Computed values

| Compound | Symmetry | Case | Functional | Remark | Result |
|---|---|---|---|---|---|
| gas-phase reaction ReCp(CO)2(PF3) → ReCp(CO)2 + PF3 | - | - | r2SCAN-D4//PBE0-D3(BJ) | not checked against measurements | bond dissociation enthalpy, ΔH_298 290.2 kJ mol⁻¹ |
| Ga2O3 with an amorphous structure | - | Ga atom (with a share of the trapped electrons; neighbours O at 1.87, 1.90 and 1.94 Å; nearest metal Ga at 2.39 Å; 4.55 Å from the defect) at interstitial H (charge -1; as a hydroxyl; nearest metals Ga at 2.5 Å, Ga at 2.5 Å, Ga at 2.8 Å, Ga at 3.0 Å and Ga at 3.0 Å) | LAK on r2SCAN geometries | such values missed their lab check; a learned potential made the glass; metals trap two of the electrons, and in HSE06 such forms are almost never as stable as charge +1; includes a lasting rearrangement of the glass | C_Q (e²qQ/h) of ⁷¹Ga 16.4 MHz; EFG tensor asymmetry 0.54 |
| O-covered Mo(110) (0.50 ML, threefold sites, 2×1) | - | C atom (bonded to O and Co, and to 3 Mo of the surface; one of 2 alike) of intact adsorbed CoCp(CO)2, coverage = 0.89/nm2 | PBEsol ΔSCF on r2SCAN+rVV10 geometries | not checked against measurements | C 1s core-level shift relative to C bonded to O and Co in gas-phase CoCp(CO)2, after adding the work function of the adsorbate-free surface -2.64 eV |
| 4H-CSi | - | complex of substitutional magnesium on the silicon site and a carbon monovacancy, 4H polytype, charge +1, spin 1/2, on the hexagonal site of Si and the quasi-cubic site of C, about C1 symmetry, nucleus: C with 4 Si at 1.88 to 1.89 Å, 2.91 Å from the atom with the most spin, the 2nd highest in isotropic coupling's size of 3 such | r2SCAN on HSE06 geometries | - | spin density integrated over the atom's Voronoi cell 0.046 electrons |
| a shorted capacitor of tetragonal (P4mm) BaTiO3 (001) between SrO-ended SrRuO3(001) electrodes | - | 13 cation planes thick, ending in TiO2, cubic perovskite SrRuO3 strained to fit the film, abrupt single-domain model, planes counted from the interface that the polarization points away from | r2SCAN+rVV10 | not checked against measurements | layer-averaged cation Bader charge (cation layer 13) 2.30 e |
| a-InGaZnO (In:Ga:Zn = 1:4:1) | - | Zn atom (bonded to 4 O; 3.03 Å from the defect) at an O vacancy holding two H (charge +2; as one H on metal and a hydroxyl; the missing O was bonded to 1 In and 2 Ga; nearest metals Ga at 1.6 Å, Ga at 2.0 Å, In at 2.6 Å, Ga at 3.2 Å and Ga at 3.3 Å) | DFT (r2SCAN) | such values missed their lab check; a learned potential made the glass | C_Q(⁶⁷Zn) 30.9 MHz; EFG tensor asymmetry 0.86 |
| the gas-phase ion-pair formation e⁻ + SnEtCl3 → SnCl3⁻ + C2H5⁺ + e⁻ | - | - | ωB97M-V//ωB97X-D3(BJ) | not checked against measurements | E_th (thermochemical, 0 K) 6.68 eV |
| amorphous In-Zn oxide (In:Zn = 1:1) | - | In atom (bonded to 6 O; 3.48 Å from the defect) at an O vacancy (charge 0; the missing O was bonded to 1 In and 3 Zn; nearest metals Zn at 1.4 Å, Zn at 1.8 Å, Zn at 1.9 Å, In at 2.3 Å and Zn at 3.0 Å) | HSE06 on r2SCAN geometries | such values missed their lab check, which had only other elements; a learned potential made the glass; the sign means little, as η is near 1 | ¹¹⁵In C_Q 257 MHz |
| a single Au adatom on Ir(111) | - | - | r2SCAN+rVV10 | - | distance to the closest Ir atom at the energetically most favorable site 2.68 Å; adatom height at the lowest-energy site, relative to the outermost atom of the clean surface 2.16 Å; Bader charge in the ground-state adsorption site -0.07 e; absolute Hirshfeld spin moment of the adatom at its most stable site 0.00 μB; hcp-site energy referenced to the fcc site 0.081 eV |
| Cl-substituted (112)[1-10] STGB (Si site) of C11b MoSi2 | - | 1.22 at/nm² of solute | RPBE | not checked against measurements | segregation energy at the most favorable site relative to the corresponding bulk MoSi2 site, negative if segregating -1.04 eV |
| a free-standing (110) film of 9 cation layers cut from rock salt (Fm-3m) ZnO | - | bare | r2SCAN+rVV10 | not checked against measurements | surface energy γ (mean of both faces) 2.02 J/m2; total energy with respect to the bulk wurtzite structure (space group P63mc) 507.8 meV per cation; energy of the crystal that it was cut from relative to the bulk wurtzite (P63mc) phase 148.0 meV per cation; vacuum-level difference ΔE_vac between the two sides (absolute value) 0.00 eV |
| Hf-substituted perovskite SrTiO3 (6 Hf on Ti sites per 8 formula units) | - | one SQS supercell relaxed to zero stress, P21 symmetry | HSE06 on r2SCAN+rVV10 geometries | not checked against measurements | calculated band gap 4.61 eV |
| TiN(111) with a mixed O/OH termination (O:OH = 2:1) filling all sites of the next N layer | - | N atom (in C5H9N2, which has no bond to the surface; bonded to 3 C; one of 2 alike) of reacted 1,3-dimethylimidazol-2-ylidene (turned into C5H9N2 (with H from the slab, with no bond to the surface)), coverage = 1.08/nm2 | r2SCAN ΔSCF on r2SCAN+rVV10 geometries | its lab check passed, but had no case like this; an idealized termination; other products may be lower | N 1s initial-state shift vs. the substrate line 4.04 eV |
| the reaction AlH2(CH2CHCH2)* → AlH2* + CH2CHCH2* on Al/Rh-terminated RhAl(110) | - | - | rev-vdW-DF2 | - | Al-C bond length in the transition state (breaking bond) 2.90 Å; ν‡ (magnitude of the imaginary frequency, fixed slab) 109 cm-1; transition-state net Bader charge of the adsorbate 0.16 e; zero-point vibrational energy correction to the forward reaction barrier -0.01 eV |
| InGaZnO4 with an amorphous structure | - | In atom (with a share of the trapped electrons; neighbours O at 2.09, 2.10, 2.23 and 2.37 Å; nearest metal In at 2.81 Å; 1.96 Å from the defect) at an O vacancy (charge 0; the missing O was bonded to 2 In and 1 Zn; nearest metals In at 1.7 Å, In at 2.0 Å, Zn at 2.6 Å, Ga at 3.4 Å and Ga at 3.7 Å) | HSE06 on r2SCAN geometries | such values missed their lab check, which had only other elements; a learned potential made the glass; the sign means little, as η is near 1 | ¹¹⁵In C_Q 171 MHz; EFG tensor asymmetry 0.97 |
| bare Ru(0001) | - | O atom (bonded to C, and to Ru of the surface; one of 3 alike) of intact adsorbed tricarbonyl(2,3-dimethylbutadiene)ruthenium, coverage 0.99 per nm² | r2SCAN ΔSCF on r2SCAN+rVV10 geometries | not checked against measurements; at best metastable, as a reacted form is lower | O 1s core-level shift relative to O bonded to C in gas-phase Ru(dmbd)(CO)3, with the work function of the adsorbate-free surface added -3.23 eV; initial-state part of the O 1s shift (relative to O bonded to C in gaseous Ru(dmbd)(CO)3, after adding the adsorbate-free surface's work function) -0.20 eV; final-state (screening) part of the O 1s shift (relative to O bonded to C in gaseous Ru(dmbd)(CO)3, after adding the adsorbate-free surface's work function) -3.03 eV |
| aqueous acid attack by H3O⁺ on cluster-modeled SnO2 (Sn(OH)2F-OSn(OH)3) with hydrolytic Sn-O bond rupture | - | reactants plus 3 explicit H2O, etchant conc. 1 M, hydrolysis route | PBE0-D3(BJ)/SMD//B3LYP-D4 | this method missed its lab check; the change with temperature is unreliable; the metal has fewer neighbors than in many solids, so may react far more easily than its film; the metal may hold too few waters; ωB97M-V's barriers on metals are below measured ones; forms with a further bridge, which can be much lower, were left out | log10 of the per-bond transition state theory rate in s⁻¹ at 80 °C in 1 M etchant 7.0; log10 of the per-bond transition state theory rate in s⁻¹ at 160 °C in 1 M etchant 8.0 |
| anatase TiO2 with 1 Be for Ti and 2 F for O in 8 formula units | - | lowest arrangement found, stress-free, space group P1, the ideal anatase cell's axes a ≤ b | PBEsol on r2SCAN+rVV10 geometries | not checked against measurements | site-averaged aa component of the O Born effective charge tensor -3.07 e; average Born dynamical charge of O along b -2.70 e; average c-axis Born charge of oxygen -2.66 e; site-averaged aa component of the F Born effective charge tensor -1.47 e; average Born dynamical charge of F along b -2.23 e; average c-axis Born charge of fluorine -1.35 e |
| In2O3 with an amorphous structure | - | O atom (bonded to 3 In; 3.49 Å from the defect) at an O vacancy (charge 0; the missing O was bonded to 4 In; nearest metals In at 1.8 Å, In at 2.2 Å, In at 2.9 Å, In at 3.0 Å and In at 3.1 Å) | DFT (r2SCAN) | not checked against measurements; a learned potential made the glass; it may ionize in a larger cell; includes a lasting rearrangement of the glass; with the core hole its sign may differ | initial-state O 1s core-level shift (CLS) from the mean O binding energy in the defect-free film -0.08 eV; initial-state oxygen 1s core-electron binding energy minus that of the same atom without the defect -0.20 eV |
| pre-reaction complex of the gas-phase protolysis ZrF4 + N2H4 → Zr(NH2NH)F3 + HF | - | in the singlet electronic state | ωB97M-V//ωB97X-D3(BJ) | not checked against measurements | H − H(separated reactants) at 298 K -99.8 kJ mol⁻¹ |
| C | Fd-3m | interstitial Na, charge +1, no free-carrier scattering, 1e20 defects/cm³, 300 K, relaxation-time approximation | PBEsol (partly with r2SCAN force constants) + T-matrix and Boltzmann transport | the same calculation in r2SCAN missed its lab check on dopants that give free carriers; from a small supercell, whose images affect the defect strongly | phonon frequency at 50% cumulative lattice thermal conductivity 4.6 THz; cutoff phonon mean free path for 50% accumulation of κ_lat 2600 nm |
| Ag | Fm-3m, No. 225 | suspended 0.78 nm diameter [110]-oriented nanowire, 8 atoms/cell | PBEsol on rescaled r2SCAN geometries | this method missed its lab check on elements' work functions | workfunction ϕ 4.46 eV |
| amorphous indium-gallium oxide (1:1 In:Ga) | - | O atom (bonded to 2 In and 1 Ga; 3.12 Å from the defect) at interstitial H (charge -1; as H on metal; nearest metals Ga at 1.6 Å, Ga at 2.5 Å, Ga at 2.5 Å, In at 2.9 Å and Ga at 3.2 Å) | DFT (r2SCAN) | such values missed their lab check; a learned potential made the glass; usually not the lowest form at this charge | ¹⁷O C_Q 5.64 MHz; EFG tensor asymmetry 0.39 |
| a-InGaZnO (In:Ga:Zn = 3:1:2) | - | Ga atom (bonded to 5 O; 2.98 Å from the defect) at interstitial H (charge -1; as a hydroxyl; nearest metals Zn at 2.2 Å, In at 2.4 Å, In at 2.6 Å, In at 2.7 Å and Ga at 3.0 Å) | DFT (r2SCAN) | not checked against measurements; a learned potential made the glass; metals trap two of the electrons, and in HSE06 such forms are almost never as stable as charge +1; without the cell's charged background, about 0.2 eV higher per unit of positive charge; with the core hole its sign may differ | initial-state Ga 1s core-level shift (CLS) from the mean Ga binding energy in the defect-free film 0.22 eV; initial-state gallium 1s core-electron binding energy minus that of the same atom without the defect -0.18 eV |
| Si/Ti-terminated (131) surface of C54-structured TiSi2 containing one O-on-Si point defect at a depth of 2.8 Å | - | lattice parameters a < b < c, O moves off the lattice site on relaxation | r2SCAN+rVV10 on rescaled rev-vdW-DF2 geometries | the same calculation in rev-vdW-DF2 missed its lab check on pure metals | substitutional formation energy E_f (μ_O from gaseous H2O minus H2, μ_Si from bulk solid Si) 1.33 eV; energy of segregation from the corresponding site 4.6 Å deep to this site (negative if favorable) -0.40 eV |
| surface reaction PFO_ads → PF_ads + O_ads on single-crystal Rh(111) | - | - | harmonic transition-state theory on RPBE//rev-vdW-DF2 | - | log10 of the forward rate constant in s⁻¹ at 200 °C -2.2; log10 of the forward rate constant in s⁻¹ at 300 °C 0.4; log10 of the forward rate constant in s⁻¹ at 400 °C 2.3; log10 k_b (s⁻¹ per site, unit coverages) at 300 °C 2.0 |
| AlN | - | nickel diffusing interstitially, path: the lowest for long-range travel within one plane, charge +2 | hybrid DFT (HSE06) | the supercell may bias an open shell's anisotropy; not checked against measurements | ∂E_m/∂ε_biax in the (001) plane, tensile strain positive 91 meV/%; minimum strain derivative of the migration barrier over orientations, uniaxial stress along [100] (tensile strain positive) 27 meV/%; highest change in migration barrier per unit tensile strain over all orientations, uniaxial stress along [100] 35 meV/% |
| C2H4 adsorbed on β-Si3N4(0001) with 6.0 NH2 and 6.0 NH per nm² | - | coverage 0.67 per nm², intact | RPBE-D3//r2SCAN+rVV10 | not checked against measurements | adsorption energy, negative when adsorption is favourable -0.24 eV |
| polar orthorhombic (Pca21) ZrO2 with Ca on 3.12% of the cation sites and compensating vacancies on 1.56% of the O sites | - | clamped to the polar phase's (111) plane at -3% biaxial strain, in its own lowest orientation, one quasi-random Zr31CaO63 cell | DFT (r2SCAN) | not checked against measurements | shortest pseudocubic lattice parameter 5.042 Å; intermediate axis length of the pseudocubic unit cell 5.066 Å; max(a_pc, b_pc, c_pc) 5.222 Å |
| dissociation of an isolated InO(OH) molecule into In(OH) and O⁻ upon capture of a free electron | - | - | CCSD(T)//ωB97X-D3(BJ) | not checked against measurements | E_th (thermochemical, 0 K) 0.99 eV |
| formation of [BiF(H2O)7]²⁺ from [Bi(H2O)8]³⁺ and F⁻ in aqueous solution with release of H2O | - | - | DLPNO-CCSD(T)/CBS//B3LYP-D4 plus ωB97M-V/SMD solvation with no outer waters | the same calculation in ωB97M-V/SMD missed its lab check; the method's mean absolute error on like measurements is 9.5 log units | log K for binding at 25 °C 23.6 |
| a Si dangling bond (backed by two Si and one O) near the interface of SiO2 on Si0.75Ge0.25(001) strained to Si | - | 0.7 Å into the Si0.75Ge0.25 from interface 2, total charge +1, reaction: Si-H → bare Si + H in a nearby bond | HISS | one path at one site in one model; the same calculation in HSE06 missed its lab check | reverse reaction barrier 0.86 eV |